DFT results

atomic I on CO-precovered Rh(111) (9.9 CO/nm²), in-plane cell area 1.01 nm²
functional: r2SCAN+rVV10//rev-vdW-DF2
remark: the same calculation in rev-vdW-DF2 missed its lab check on clean surfaces; the slab's lower magnetic state isn't used
adsorption energy (negative values indicate binding): -2.66 eV
change in E_ads with respect to the pristine surface (positive = less strongly bound): 0.96 eV

Ru(EtCp)(dmpd) adsorbed on Ru(10-15) precovered with 1.2 (EtCp) per nm², 1.69 nm² cell, dmpd: 2,4-dimethylpentadienyl
functional: rev-vdW-DF2
remark: this method missed its lab check on clean surfaces
adsorption energy (negative values indicate binding): -3.77 eV
change in E_ads with respect to the pristine surface (positive = less strongly bound): 0.36 eV

(CH3)2NNH2 on the (110) surface of molybdenum precovered with 10.7 fluorine atoms per nm², in-plane cell area 1.12 nm²
functional: rev-vdW-DF2
remark: this method missed its lab check on clean surfaces; the layer rearranges into a higher form than its reference, and a lower one may exist; the layer has a lower arrangement that the search missed
adsorption energy (negative values indicate binding): -2.03 eV
change in E_ads with respect to the pristine surface (positive = less strongly bound): -0.25 eV

Si3H8/IrSi(011) (b < a < c setting, Si-terminated) with 7.6 Cl/nm² preadsorbed, in-plane cell area 1.57 nm²
functional: r2SCAN+rVV10//rev-vdW-DF2
remark: the same calculation in rev-vdW-DF2 missed its lab check on clean surfaces
adsorption energy (negative values indicate binding): -0.35 eV

SiH2Cl2 adsorbed on Si-terminated CoSi2(111) precovered with 0.7 iPr-dad per nm², 1.49 nm² cell, iPr-dad: 1,4-diisopropyl-1,4-diazabutadiene
functional: RPBE//rev-vdW-DF2
remark: the same calculation in rev-vdW-DF2 missed its lab check on clean surfaces
adsorption energy (negative values indicate binding): 0.19 eV

CF4 adsorbed on amine-functionalized monoclinic HfO2(001) with bridging NH2 and bridging OH at 3.8 and 3.8 per nm², respectively, molecularly adsorbed at 0.95 per nm²
functional: RPBE-D3//r2SCAN+rVV10
remark: not checked against measurements; the surface is metastable, as it has a lower form
E_ads (negative for stable adsorption): -0.16 eV

SF6 adsorbed on fluorinated anatase TiO2(101), with 5.2 terminal F and 5.2 bridging F per nm², coverage 0.86 per nm², intact
functional: r2SCAN+rVV10
remark: not checked against measurements
E_ads (negative for stable adsorption): -0.26 eV

O2 adsorbed on GaN(10-10), with one OH on each top Ga and one H on each top N, coverage 1.01 per nm², intact
functional: HSE06-D3//r2SCAN+rVV10
remark: not checked against measurements
E_ads (negative for stable adsorption): -0.12 eV

CH3CCH on the Al/Ni-terminated (110) surface of NiAl at an initial Al(CH3) coverage of 5.3 nm⁻², in-plane cell area 0.94 nm²
functional: optB88-vdW//rev-vdW-DF2
remark: the same calculation in rev-vdW-DF2 missed its lab check on clean surfaces
adsorption energy (negative values indicate binding): -1.76 eV
change in E_ads with respect to the pristine surface (positive = less strongly bound): 0.17 eV

IrCp(CO)2 adsorbed on Ir(111) precovered with 5.0 O per nm², in-plane cell area 1.61 nm²
functional: RPBE//rev-vdW-DF2
remark: the same calculation in rev-vdW-DF2 missed its lab check on clean surfaces; an adsorbate's ring lies on the surface, and has nearly left its metal
adsorption energy (negative values indicate binding): -0.42 eV
change in E_ads with respect to the pristine surface (positive = less strongly bound): 0.94 eV

adsorbed HF on the Al-terminated ZrAl3(110) slab in the D0₂₃ structure
functional: RPBE//rev-vdW-DF2
remark: the same calculation in rev-vdW-DF2 missed its lab check; some starts fell apart, so it may be short-lived
adsorption energy (negative values indicate binding): -0.08 eV

SiH2Cl2 on the Si-terminated RhSi(011) surface (MnP type, axes b < a < c) with a precoverage of 20.2 Rh per nm², in-plane cell area 1.58 nm²
functional: r2SCAN+rVV10//rev-vdW-DF2
remark: the same calculation in rev-vdW-DF2 missed its lab check on clean surfaces; an adsorbed state may be short-lived; it may split as it lands
adsorption energy (negative values indicate binding): -1.12 eV

ZrCl4 on hydroxylated SrO-terminated tetragonal SrTiO3(001) with 3.3 μ2-OH (Sr–OH–Sr) and 3.3 lattice OH per nm², molecularly adsorbed at 0.83 per nm²
functional: ωB97M-V//r2SCAN+rVV10
remark: not checked against measurements; the real surface's reconstruction is left out; the surface is metastable, as it has a lower form; a bond of the surface opens
E_ads (negative for stable adsorption): -4.31 eV

H2O2 on the bare nickel (111) surface, molecularly adsorbed at 1.20 per nm²
functional: RPBE
remark: the same calculation in r2SCAN+rVV10 missed its lab check; at best metastable, as a reacted form is lower in r2SCAN+rVV10
E_ads (negative for stable adsorption): -0.10 eV